Calculated properties

When V_Ge near the Al₂O₃/Ge(001) interface (0.6 Å into the Ge from interface 1, the upper (001) face of Ge against Al2O3, at a site bonded to 2 Ge + 2 O) is calculated with HSE (remark: one site in one model; the defect moves or rebonds away from this site; includes a wider rearrangement of the stack; its rebonding leaves an atom further out short of a bond; not converged with the cell's size; this method missed its lab check), the ε(-2/-4) − E_VBM, Ge is 0.62 eV, the (-2/-4) charge transition level below the CBM of Ge is 0.05 eV, the -2/-4 CTL referenced to the VBM of amorphous Al₂O₃ is 2.90 eV and the conduction band minimum of amorphous Al₂O₃ minus the (-2/-4) charge transition level is 2.54 eV.
When the Cu_{Si} defect in ZrSi₂ in Cmcm (lowest-energy inequivalent site, rich limits bounded by the elemental phases or spontaneous vacancy formation, competing compounds not considered) is calculated with PBEsol on r²SCAN geometries (remark: not checked against measurements), the defect formation energy of dissolved Cu, Zr-rich chemical potentials, bulk Cu reference is -0.85 eV and the defect formation energy of dissolved Cu, Si-rich chemical potentials, bulk Cu reference is 0.29 eV.
When a 180°-twisted heterobilayer of CdCl₂ atop SnSe₂ with the stacking sequence AbC BaC (atomic planes listed from the bottom, A/B/C for anions, layers strained to share one in-plane unit cell) is calculated with LDA (remark: not checked against measurements), the valence band maximum with respect to the top-surface vacuum level is -6.000 eV and the conduction band edge with respect to the vacuum level above the slab is -5.338 eV.
When the reaction Si-O + H2S → Si-SH + H-O of one molecule with one Si-O bond in borophosphosilicate glass with three B and two P to 14 Si (modelled as Si28B6P4O75) (at one 1.66 Å bond picked for a low transition state, with the attacked Si bonded to 4 O, and the leaving O to 1 P and 1 Si at an angle of 123° to the bond, with the molecule beside it, before it reacts) is calculated with r²SCAN+rVV10 (remark: the glass is a bond-switching model; other bonds change too), the partial charge of the attacked silicon from Bader analysis is 3.27 e, the atoms-in-molecules (AIM) net charge of the leaving oxygen is -1.60 e, the atoms-in-molecules (AIM) net charge of the molecule's sulfur is -0.02 e and the Bader charge q(H) of the transferred atom is -0.05 e.
When a Ga atom (neighbours O at 1.79, 1.79, 1.87 and 1.94 Å; nearest metal Ga at 2.69 Å; 2.29 Å from the defect) at interstitial H (charge +1; as a hydroxyl; nearest metals Ga at 2.3 Å, Ga at 2.5 Å, In at 2.5 Å, Ga at 2.6 Å and Ga at 3.0 Å) in indium gallium oxide (amorphous, 1 In per 5 Ga) is calculated with LAK ΔSCF on r²SCAN geometries (remark: not checked against measurements; a learned potential made the glass; without the cell's charged background, about 0.2 eV higher per unit of positive charge), the XPS chemical shift ΔEb of the Ga 2p level relative to its mean in the defect-free film is -0.05 eV.
We ran r²SCAN+rVV10 on a 6-layer MoS₂ with stacking sequence AbA-BcB-AbA-BcB-CaC-AbA (stacking sequence read from the bottom up, capital letters denote anions) (remark: not checked against measurements) and found that its contribution of layer 5 from the bottom to the conduction band minimum is 0.00 % and its contribution of layer 6 from the bottom to the conduction band minimum is 0.00 %.
We ran HSE on substitutional W on an Ga site with added H near the amorphous HfO₂/amorphous InGaZnO₄ interface (distance from interface 1 into the amorphous InGaZnO₄: 1.4 Å) (remark: one site in one model; one charge is only metastable; includes a wider rearrangement of the stack; not checked against measurements) and found that its +2/+1 CTL referenced to the VBM of amorphous InGaZnO₄ is 3.97 eV and its +2/0 CTL referenced to the VBM of amorphous InGaZnO₄ is 3.83 eV.
When the reaction Ga(C2H5)3(g) + NH2* → NH(Ga(C2H5)2)* + C2H6(g) (exchange with a surface group; the two bonds swap partners) at a surface In atom on otherwise clean (101̄0)-oriented InN surface (H* on an N next to the site, 1.61 nm² cell) is calculated with HSE06-D3(BJ)//r²SCAN+rVV10 (remark: not checked against measurements; the surface rearranged as it relaxed), the ΔE_ads before reaction (negative if bound) is -2.03 eV.
We ran r²SCAN ΔSCF on r²SCAN+rVV10 geometries on an N atom (in C6H18N3Sn; bonded to 2 C and Sn, and to Si of the surface; N-C 1.48 to 1.49 Å, N-Sn 2.39 Å, N-surface Si 1.86 Å) of reacted Sn(NMe2)4 (split into C6H18N3Sn (on Ni and Si) and C2H6N (on Si)) on bare NiSi(010), in the setting Pnma, whose b is the shortest axis (coverage 0.44 per nm²) (remark: its lab check passed, but had no case like this; the thin slab distorts; the surface is metastable, as it has a lower form; other products may be lower) and found that its EB(N 1s) (EF = 0, calibrated to one experimental line) is 399.08 eV.
We ran DD-RSH-CAM on the Pt_{Al} defect in luzonite Ga₀.₇₅Al₀.₂₅As (alloy with an ordered atomic arrangement) and found that its distance between Pt and its nearest neighbor As in the +2 charge state is 2.41 Å, its displacement of Pt from the lattice site in charge state +2 is 0.08 Å, its distance between Pt and its nearest neighbor As in the +1 charge state is 2.40 Å, its displacement of Pt from the lattice site in charge state +1 is 0.24 Å, its distance between Pt and its nearest neighbor As in the 0 charge state is 2.40 Å and its displacement of Pt from the lattice site in charge state 0 is 0.22 Å.
We ran HSE06 on r²SCAN geometries on an O atom (bonded to 3 Ga; 2.78 Å from the defect) at an O vacancy (charge 0; the missing O was bonded to 3 Ga; nearest metals Ga at 1.5 Å, Ga at 1.6 Å, Ga at 2.6 Å, Ga at 3.5 Å and Zn at 3.5 Å) in non-crystalline In–Ga–Zn oxide with [In]:[Ga]:[Zn] = 1:4:1 (remark: such values missed their lab check; a learned potential made the glass) and found that its ¹⁷O quadrupole coupling C_Q (eQV_zz/h) is 6.16 MHz.
We ran r²SCAN on an O atom (bonded to 3 In and 1 Ga; 3.07 Å from the defect) at an O vacancy (charge 0; the missing O was bonded to 3 In and 1 Ga; nearest metals In at 1.7 Å, Ga at 1.8 Å, In at 2.2 Å, In at 2.6 Å and Ga at 3.0 Å) in indium gallium oxide (amorphous, 1 In per 1 Ga) (remark: not checked against measurements; a learned potential made the glass; with the core hole its sign may differ) and found that its initial-state oxygen 1s core-electron binding energy minus its mean value in the film without defects is -0.18 eV and its initial-state chemical shift of the O 1s XPS binding energy from the same atom's defect-free value is 0.03 eV.
We ran PBEsol on r²SCAN geometries on Ag migration by the vacancy mechanism in MoP in P-6m2 (on P's site, paired with a vacancy of P) (remark: not checked against measurements) and found that its Eb(solute–vacancy), with Eb > 0 for attraction is 0.04 eV.
We ran LDA on antipolar orthorhombic (Pbca) ZrO2 with Gd on 12.5% of the cation sites and compensating vacancies on 3.12% of the O sites (clamped to the polar phase's (111) plane at +2% biaxial strain, in its own lowest orientation, one quasi-random Zr28Gd4O62 cell) (remark: not checked against measurements; 4f levels left out) and found that its calculated energy gap (counting any defect levels) is 3.6 eV.
When a shorted capacitor of wurtzite Zn0.67Mg0.33O (0001) between Al-ended IrAl(001) electrodes (8 cation planes thick, ordered alloy with zigzag chains of the rarer cation, CsCl-type IrAl strained to fit the film, single domain, at the interface that the polarization points away from) is calculated with r²SCAN+rVV10 (remark: not checked against measurements; the electrode is strained by up to 6.2%; an interface reacted), the area-normalised count of contacts from film magnesium to electrode aluminum is 7.3 per nm², the smallest interatomic separation between film-side Mg and electrode-side Al is 3.02 Å and the average Mg–Al contact length (Mg in the film, Al in the electrode) is 3.08 Å.
When a Zn atom (bonded to 5 O; 2.60 Å from the defect) at interstitial H (charge -1; as a hydroxyl; nearest metals In at 2.5 Å, In at 2.6 Å, Zn at 2.6 Å, Zn at 2.7 Å and Zn at 2.7 Å) in non-crystalline In–Ga–Zn oxide with [In]:[Ga]:[Zn] = 3:1:2 is calculated with r²SCAN (remark: not checked against measurements; a learned potential made the glass; metals trap two of the electrons, and in HSE06 such forms are almost never as stable as charge +1; includes a lasting rearrangement of the glass; without the cell's charged background, about 0.2 eV higher per unit of positive charge; with the core hole its sign may differ), the initial-state zinc 1s core-electron binding energy minus its mean value in the film without defects is 0.00 eV and the initial-state chemical shift of the Zn 1s XPS binding energy from the same atom's defect-free value is 0.24 eV.
When the reaction Ga(NMe2)2* + F* + HNMe2(g) → Ga(NMe2)3* + HF(g) at the added Ga atom (originally bonded to 6 F) on GaF₃(011̄2) with an extra GaF₃ formula unit (in-plane supercell area: 2.01 nm2) is calculated with r²SCAN+rVV10 (remark: not checked against measurements; a state may be metastable), the reaction energy for uptake of the ligand is 0.96 eV.
We ran r²SCAN+rVV10 on the reaction O-SiHCl2* + H2O → O-SiHCl(OH)* + HCl (co-reactant's ligand exchange; following O-H* + SiHCl3 → O-SiHCl2* + HCl; the grafted Si is bonded to one O of the surface) on hydroxylated α-Al2O3(0001), with 15.3 bridging OH per nm² (1.37 nm² cell) (remark: not checked against measurements) and found that its pre-reaction adsorption energy (negative = energetically favorable) is -0.70 eV, its ΔE from infinitely separated reactants to infinitely separated products is -0.17 eV, its ΔE from infinitely separated reactants to infinitely separated products for the best of the sites tested is -0.30 eV, its ΔE (separated reactants → adsorbed products, before desorption) is -0.39 eV and its desorption energy of the gas-phase product is 0.23 eV.
We ran r²SCAN ΔSCF on r²SCAN+rVV10 geometries on an O atom (bonded to C and Si, and to Ta of the surface) of intact adsorbed SiMe3(OMe) on TaN(100) (cubic, clean, distorted) (adsorbate coverage of 0.65 per nm²) (remark: not checked against measurements; the thin slab distorts; the surface is metastable, as it has a lower form; the slab is probably too thin, so it may be 0.4 eV off; at best metastable, as a reacted form is lower) and found that its initial-state part of the O 1s shift (relative to O bonded to C and Si in gaseous SiMe3(OMe), after adding the adsorbate-free surface's work function) is 2.24 eV.
When a (111) superlattice of perovskite CaTiO3 and CaZrO3 (2 and 2 cation planes in turn, stress-free, space group Pc) is calculated with r²SCAN+rVV10 (remark: not checked against measurements), the effective coordination number (ECN) of titanium is 6, the maximum displacement d_max of Ti from its ideal site is 0.03 Å, the mean Zr–X distance (X = bonded atom) is 2.080 Å, the shortest Zr–X bond (X = any bonded atom) is 2.055 Å, the effective coordination number (ECN) of zirconium is 6 and the maximum displacement d_max of Zr from its ideal site is 0.04 Å.
When the reaction Ru(CH3)Cp(CO)2* → Ru(CH3)Cp(CO)* + CO* on Ru(0001) precovered with 1.9 (Cp) per nm² (1.59 nm² cell) is calculated with RPBE//rev-vdW-DF2 (remark: the top lies below the separated reactants or products), the transition-state energy relative to the gas-phase reactant is 0.11 eV.
When oxygen vacancy near the a-HfO₂/a-Al₂O₃ interface (3-coordinated site (all Al) in amorphous Al₂O₃, 1.9 Å away from interface 1) is calculated with r²SCAN (remark: one site in one model; a metastable level in HSE06; not converged with the cell's size; a lower structure may be missing; the same calculation in HSE06 missed its lab check), the +2/+1 CTL referenced to the VBM of amorphous HfO₂ is 3.45 eV.
We ran r²SCAN on the defect pair of titanium and off-center fluorine, each replacing one molybdenum atom, in Mo in Im3̄m (108-site supercell, pair separation 3.79 Å, lattice-site separation 4.46 Å, 2 common host neighbors, F coordinated by 5 Mo) and found that its excess relaxation volume of the pair over the two separated defects combined is -0.1 Å3, its largest displacement among the host lattice atoms is 0.08 Å, its q_Bader(Ti) is 1.21 e, its d_min(Ti-Mo) is 2.74 Å, its offset Δr(Ti) from the lattice site is 0.01 Å and its q_Bader(F) is -0.79 e.
When a free-standing 0.43 nm thick (11-20) film of Al3Ir in P63/mmc (2 atomic layers, 300 K, current along [0001]) is calculated with RPBE on rescaled r²SCAN geometries (remark: not checked against measurements), the width-normalised ballistic conductance for a chemical potential shift of -0.2 eV is 2.97 G₀/nm, the width-normalised ballistic conductance for a chemical potential shift of -0.1 eV is 2.72 G₀/nm, the width-normalised ballistic conductance for a chemical potential shift of +0.1 eV is 3.51 G₀/nm and the width-normalised ballistic conductance for a chemical potential shift of +0.2 eV is 3.49 G₀/nm.
We ran LAK ΔSCF on r²SCAN geometries on a metal with a share of the trapped electrons at an O vacancy (charge 0) in amorphous InGaZnO4 of low density (5.53 g/cm³) (remark: not checked against measurements; a learned potential made the glass; some sites may ionize in a larger cell; some sites include a lasting rearrangement of the glass) and found that its In 3d chemical shift with respect to the average In 3d binding energy in the defect-free film, highest of 26 sites where that atom is indium is 0.59 eV, its 1-sigma scatter of the In 3d core-electron binding energy shift (ΔCEBE) across 26 sites where the atom concerned is indium is 0.33 eV and its mean shift in In 3d core-electron binding energy (ΔCEBE) across the 3 sites whose first coordination shell is 5 O, measured from the In average in the defect-free film is -0.28 eV.
When the Sr_{Hf}–Ti_{Hf} pair in ordered Hf₀.₅Zr₀.₅O₂ in Pc (polar orthorhombic phase, Hf and Zr in alternate (001) planes, charge -1, spin 1/2, about C1 symmetry, nucleus: Zr with 7 O at 2.02 to 2.30 Å, 3.97 Å from the atom with the most spin) is calculated with HSE (remark: this charge is never the stable one; the isotropic part is numerically unsure by about 3 MHz; the isotropic part lacks core polarization), the smallest-magnitude principal value of the ⁹¹Zr hyperfine tensor is -13.4 MHz, the ⁹¹Zr principal hyperfine coupling constant of intermediate magnitude is -13.7 MHz and the A(⁹¹Zr) principal value (largest in magnitude) is -29.4 MHz.
When a short-circuited TaN(111)/Hf₀.₅Zr₀.₅O₂(001)/TaN(111) capacitor with a polar Pca2_1 film and Ta-terminated electrodes (8 cation planes thick, ordered alloy, rock-salt TaN strained to fit the film, abrupt single-domain model, polarization counted from cubic fluorite, with 1/2 O removed for each outermost cation at its top interface, at the top electrode) is calculated with spin-polarized r²SCAN+rVV10 on geometries relaxed without spin (remark: the same calculation in r2SCAN+rVV10 missed its lab check; an electrode reconstructed; includes any change in the interface's bonding), the change in the interfacial barrier EC − EF on ferroelectric switching (P away from minus toward the electrode) is 0.72 eV.
We ran TASK on an O vacancy with added 2 H near the interface of amorphous HfO2 on amorphous SiO2 (model 2) (0.3 Å into the amorphous HfO2 from interface 1) (remark: one site in one model; shallow levels aren't counted; the passivant doesn't stay bonded at the defect; includes a wider rearrangement of the stack; its depth differs with its charge) and found that its stable charge state at the VBM of amorphous HfO₂ is 4 e and its defect charge state with the Fermi level at the conduction band edge of amorphous HfO₂ is 0.00 e.
We ran r²SCAN+rVV10 on the antipolar Pbca phase of Hf₀.₅Zr₀.₅O₂ with Ca and W substituted on 3.12% and 3.12% of the cation sites, respectively (cell and ions relaxed to zero stress, single Hf₁₅Zr₁₅CaWO₆₄ SQS cell) (remark: not checked against measurements) and found that its relative energy with respect to the ferroelectric Pca2_1 phase is -17.3 meV per formula unit.
When the reaction As-As + HF → As-F + H-As of one molecule with one As-As bond in As₂Se₃ (amorphous) (one 2.52 Å bond taken as representative, with the attacked As bonded to 2 Se and 1 As and the leaving As bonded to 2 Se and 1 As at angles of 93° and 106° to the bond) is calculated with r²SCAN+rVV10 (remark: not checked against measurements; a learned potential made the glass), the insertion energy of the intact molecule from the gas phase to a site beside the bond in the empty glass is -0.09 eV.
We ran harmonic transition-state theory on RPBE//rev-vdW-DF2 on the reaction SiH2Cl2* → SiHCl2* + H* on Si-terminated CoSi2(111) precovered with 2.7 Me-amd per nm² (1.49 nm² cell, Me-amd: N,N'-dimethylacetamidinate) (remark: the layer has a lower arrangement that the search missed; any barrier to entering the layer is left out) and found that its log10 of the reactive sticking coefficient at 300 °C, neglecting site blocking by the layer is -10.8.
We ran r²SCAN on In segregant at the O-terminated Mo(110)/SiO₂(0001) coincidence interface (SiO₂ as α-quartz) (solute replacing the most open Mo atom, one per 1.19 nm², 17:6 surface-cell coincidence, 4.7° rotation, strain on SiO₂ -0.9% and -4.3%) (remark: not checked against measurements; an idealized interface, with no sites tried inside the SiO2; the partner has distorted) and found that its segregation energy ΔE_seg from a bulk Mo substitutional site (negative if bound) is -0.41 eV.